Crystal & Symmetry & System & Functional & Electronic DOS in a window of about ±0.2 eV centered on the Fermi energy [states/eV per atom] \\
\hline
Cd1 Pb1 Se3 Sn1 & I4mm, No. 107 & external pressure of 4 GPa & r²SCAN & 0.058 \\